DFT results

1. chalcopyrite AgGaS2 [I-42d]: DFT-r2SCAN logarithmic mean energy of the phonons that couple with 0.1 holes per atom in r2SCAN 12.1 meV